First-principles data

Task: estimate the RPBE//rev-vdW-DF2 result for the reaction Rh(acac)(cod)* → Rh(cod)* + acac* on Rh(111) precovered with 10.2 H per nm² (1.57 nm² cell, acac: acetylacetonate, cod: 1,5-cyclooctadiene) (remark: any barrier to entering the layer is left out; DFT didn't follow the whole path).
Answer: saddle-point energy with respect to the gaseous reactant 1.26 eV

Task: estimate the DFT-HSE06 result for interstitial O in amorphous In-Ga-Zn oxide (In:Ga:Zn = 1:1:2) (at a site where it rests at charge 0 as a peroxide ion, with O bonded to Ga at 2.13 Å, Zn at 2.16 Å, In at 2.22 Å, and O bonded to Ga at 1.91 Å, Zn at 2.10 Å, Zn at 2.11 Å, Fermi level at the conduction band minimum, against ½O2) (remark: a learned potential made the glass; not checked against measurements, and a related check on crystals missed; one site in one model; includes a lasting rearrangement of the glass).
Answer: formation energy at charge -2 -0.56 eV

Task: estimate the HSE06 on r2SCAN geometries result for an O atom (bonded to 1 In, 1 Ga and 1 Zn; to 1 In, 2 Ga and 1 Zn without the defect; 3.53 Å from the defect) at an O vacancy holding one H (charge -1; as H on metal; the missing O was bonded to 1 Ga and 2 Zn; nearest metals Ga at 1.6 Å, Zn at 2.4 Å, Zn at 2.8 Å, Zn at 3.3 Å and Ga at 3.3 Å) in underdense amorphous InGaZnO₄ of density 5.53 g/cm³ (remark: such values missed their lab check; a learned potential made the glass; metals trap two of the electrons, and in HSE06 such forms are almost never as stable as charge +1).
Answer: ¹⁷O C_Q 4.97 MHz

Q: What does ωB97X-D3(BJ) give for gaseous TiFCl⁻ (doublet, anion of: chlorofluorotitanium) (remark: a ground state's spin is unsure)?
A: The internuclear separation R(Ti–F) is 1.858 Å, the internuclear separation R(Ti–Cl) is 2.320 Å and the chlorine–titanium–fluorine angle is 180 degrees.

Q: What does DFT-r2SCAN give for a Ga atom (neighbours O at 1.79, 1.85, 1.90 and 1.93 Å; nearest metal Ga at 2.71 Å; 3.42 Å from the defect) at an O vacancy (charge +2; the missing O was bonded to 3 Ga; nearest metals Ga at 1.8 Å, Ga at 2.2 Å, Ga at 2.4 Å, Ga at 2.4 Å and Ga at 3.2 Å) in amorphous Ga2O3 (remark: such values missed their lab check; a learned potential made the glass; includes a lasting rearrangement of the glass)?
A: The quadrupole interaction constant C_Q of the ⁷¹Ga nucleus is 24.4 MHz and the quadrupole asymmetry parameter η is 0.64.

Q: What does DFT (LDA) give for BaZrO₃ perovskite (film orientation: (111), biaxial strain: 0%, SG: C2/c, axes: pseudocubic a ≤ b ≤ c, T: 0 K, single domain, constant strain) (remark: not checked against measurements; its symmetry isn't settled)?
A: The effective dielectric constant perpendicular to the film plane over a ±1 MV/cm field range is 47.7, the induced polarization along the film normal at E = 1 MV/cm is 4.13 μC cm⁻² and the energy-storage density W at 1 MV/cm normal to the film is 2.08 J/cm³.

Q: What does unimolecular rate theory on r2SCAN-D4//PBE0-D3(BJ) give for gaseous TiF3 (N₂ bath gas at 100 Pa, reactant at 10 Pa) (remark: the same calculation in ωB97M-V missed its lab check on main-group rates)?
A: The log10 of an upper bound on the total one-step unimolecular decomposition rate in s⁻¹ at 100 °C is -72.3, the log10 of an upper bound on the total one-step unimolecular decomposition rate in s⁻¹ at 200 °C is -54.2, the log10 of an upper bound on the total one-step unimolecular decomposition rate in s⁻¹ at 300 °C is -42.4 and the log10 of an upper bound on the total one-step unimolecular decomposition rate in s⁻¹ at 400 °C is -34.2.

Task: estimate the transition-state theory on HSE06-D3(BJ)//r2SCAN+rVV10 result for the reaction N-H* + HfCp2Me2 → N-Hf(C5H5)Me2* + CpH (HfCp2Me2 = bis(cyclopentadienyl)dimethylhafnium) on a-Si₃N₄ with 4.3 NH₂/nm² and 4.3 NH/nm² (10 Pa gas pressure, 1.16 nm² cell) (remark: r2SCAN+rVV10 missed its lab check on sticking probabilities; an approximate top, which may be no true saddle; its edge-sharing tetrahedra may be unusually reactive; one patch of a glass that a learned potential made; the slab has a lower form; with estimated vibrations).
Answer: log10(k/s⁻¹) from the adsorbed state at 250 °C -5.7

Q: What does r2SCAN+rVV10 give for NH3 adsorbed on a full inhibitor layer of acetic acid (bound by AcOH → C2H3O2* + ½ H2; 6.7 per nm²) on clean copper (111) surface (1.48 nm² surface unit cell) (remark: this method missed its lab check on layers' densities and losses; includes a rearrangement of the surface)?
A: The adsorption energy of the intact molecule, negative when bound is -0.54 eV.

Task: estimate the LAK on r2SCAN geometries result for an In atom (neighbours O at 2.06, 2.14, 2.24, 2.27, 2.34 and 2.46 Å; nearest metal Ga at 2.97 Å; 6.35 Å from the defect) at an O vacancy holding one H (charge 0; as H on metal; the missing O was bonded to 2 Ga and 1 Zn; nearest metals Ga at 1.7 Å, Zn at 2.0 Å, Ga at 2.8 Å, Ga at 3.3 Å and Ga at 3.3 Å) in amorphous In-Ga-Zn-O (In:Ga:Zn = 1:3:2) (remark: not checked against measurements; a learned potential made the glass; it may ionize in a larger cell; the isotropic part lacks core polarization; this form is never the stable one in HSE06).
Answer: isotropic hyperfine interaction with the indium-115 nucleus 52.6 MHz, smallest-magnitude principal value of the ¹¹⁵In hyperfine tensor 51.9 MHz, intermediate-magnitude principal value of the ¹¹⁵In hyperfine tensor 51.9 MHz and ¹¹⁵In A-tensor principal value (largest by absolute value) 54.0 MHz

Q: What does B2GP-PLYP-D3(BJ)//ωB97X-D3(BJ) give for the gas-phase dissociative ionization e⁻ + RuCpMe(CO)2 → RuMe(CO)2 + Cp⁺ + 2 e⁻ (remark: not checked against measurements)?
A: The thermochemical threshold at 0 K is 12.80 eV.

Q: What does scalar-relativistic r2SCAN give for the xenon–gold neutral-atom pair in isolation (state: lowest found, ratio: interaction energy / unscreened nuclear repulsion energy) (remark: not checked against measurements)?
A: The screening function χ at an internuclear separation of 2.6 Å is 8.02e-07 and the screening function χ at an internuclear separation of 2.8 Å is -5.13e-06.